Simulation summary

When K2Be2SnF8 in R-3m is calculated with r2SCAN meta-GGA, the avg. Bader vol. (K) is 17.1 Å^3, the avg. Bader vol. (Be) is 1.3 Å^3, the avg. Bader vol. (Sn) is 19.1 Å^3 and the avg. Bader vol. (F) is 14.3 Å^3. When RbP5 in Pmc21, no. 26 is calculated with r2SCAN+rVV10, the avg. Bader vol. (Rb) is 28.6 Å^3 and the avg. Bader vol. (P) is 24.5 Å^3. When CuSnN2H12O6 in P-1, no. 2 is calculated with r2SCAN+U+rVV10, the avg. Bader vol. (N) is 13.9 Å^3, the avg. Bader vol. (H) is 2.4 Å^3, the avg. Bader vol. (Cu) is 10.5 Å^3, the avg. Bader vol. (Sn) is 9.9 Å^3 and the avg. Bader vol. (O) is 14.9 Å^3. When CrAlGa2O6 in R3, no. 146 is calculated with r2SCAN+U, the basal-plane hole effective mass is 7.2 mₑ and the m*h,∥c is 6.8 mₑ. When MnTlF3 in Pm-3m, no. 221 is calculated with r2SCAN+U, the occupation n_2p per F atom is 5.7 and the band center ε_2p − E_VBM of occupied F states is -4.00 eV. When AgPdCa4 in P4/mcc, no. 124 is calculated with r2SCAN meta-GGA, the real part of the dielectric function at 633 nm is -9.6 and the imaginary relative permittivity (2nk) at 633 nm is 5.1. We ran HSE06 hybrid DFT on KNaLaTaO5 in P4/nmm and found that its calculated band gap is 5.15 eV. We ran r2SCAN meta-GGA on InZn2Sc in Cmcm, no. 63 and found that its imaginary part of the interband dielectric function at 3 eV is 12 and its imaginary part of the interband dielectric function at 5 eV is 10. When Cu4Gd4Cs2S9 in C2/m, no. 12 is calculated with r2SCAN meta-GGA, the asymptotic Curie temperature is -16 K. We ran r2SCAN meta-GGA on Cr2AuHS4 in P-6m2, no. 187 and found that its avg. Bader charge (Au) is 0.18 e, its avg. Bader charge (Cr) is 1.42 e, its avg. Bader charge (H) is 0.25 e and its avg. Bader charge (S) is -0.82 e. When CsPdS2O8 in C2/m, no. 12 is calculated with r2SCAN shifted to the HSE06 gap, the calculated energy difference ΔE (absorption onset minus band gap) is 0.52 eV, the direct-transition absorption onset at α = 10 × 10⁴ cm⁻¹ is 2.81 eV, the direct absorption coefficient at 589 nm is 0.00 per μm and the limiting efficiency of a 0.5-micrometre-thick solar cell based on the direct absorption spectrum is 7.5 %. When AlAu4Cu2Sb in R-3m, no. 166 is calculated with r2SCAN meta-GGA, the Cu 3d PDOS at EF (states/eV/Cu atom) is 0.11, the Au 5d PDOS at EF (states/eV/Au atom) is 0.089, the Al 3p PDOS at EF (states/eV/Al atom) is 0.31, the Sb 5s PDOS at EF (states/eV/Sb atom) is 0.037 and the Sb 5p PDOS at EF (states/eV/Sb atom) is 0.56. When TmPt3 in Pm-3m is calculated with r2SCAN meta-GGA, the reflectivity (450 nm) is 65 %, the reflectivity (550 nm) is 56 %, the reflectivity (633 nm) is 45 % and the reflectivity (650 nm) is 45 %. When Sr2TlIO6 in R3, no. 146 is calculated with HSE06 hybrid DFT, the calculated band gap is 3.67 eV. We ran r2SCAN+rVV10 on Pu2UTl2S6 in C2/m, no. 12 and found that its energy above the convex hull is 56 meV atom⁻¹, its atomization energy per atom is 4.89 eV atom⁻¹, its D_calc is 6.95 g cm⁻³ and its ΔEf with SOC is -1.525 eV atom⁻¹. When MnBaS2 in Pnma, no. 62 is calculated with r2SCAN+rVV10, the avg. Bader vol. (Ba) is 26.1 Å^3, the avg. Bader vol. (Mn) is 13.4 Å^3 and the avg. Bader vol. (S) is 30.1 Å^3. We ran r2SCAN meta-GGA on TcCsH2F8 in P-1, no. 2 and found that its E_form is -2.30 eV atom⁻¹. We ran r2SCAN meta-GGA on Y2NiCu in P21/m and found that its colour parameter L* is 79, its redness (a*) is 0.00, its b* is 3 and its CIELAB chroma is 3. When RuNbTa14 in Cmmm, no. 65 is calculated with r2SCAN meta-GGA, the main component Vzz of the EFG tensor at Nb is 4.45 ×10²¹ V/m², the asymmetry parameter η of the Nb EFG tensor is 0.86, the absolute value of the nuclear quadrupole coupling constant of niobium is 34.5 MHz, the maximum niobium nuclear quadrupole resonance (NQR) frequency is 5.38 MHz, the main component Vzz of the EFG tensor at Ru is -1.71 ×10²¹ V/m² and the asymmetry parameter η of the Ru EFG tensor is 0.64. We ran r2SCAN+rVV10 on C4H4N2O2 in Pbca, no. 61 and found that its me* (DOS) is 2.4 mₑ, its CB effective density of states at 300 K is 9.6e+19 cm^-3, its energy separation to the next conduction band is 0.14 eV, its mh* is 3.9 mₑ, its valence-band density-of-states effective mass is 5.3 mₑ and its effective density of states for holes at T = 300 K is 3e+20 cm^-3. We ran HSE06 hybrid DFT on V2CS2 in R-3m, no. 166 and found that its calculated band gap is 0.00 eV. When Ce2KI6 in P-31m, no. 162 is calculated with r2SCAN+U, the E_form is -1.69 eV atom⁻¹. We ran r2SCAN meta-GGA on AcAlOsO6 in P312 and found that its separation of the two highest valence bands in the VBM spin channel is 0.01 eV. We ran HSE06 hybrid DFT on VAl2La3O9 in C2/m, no. 12 and found that its calculated band gap is 2.69 eV.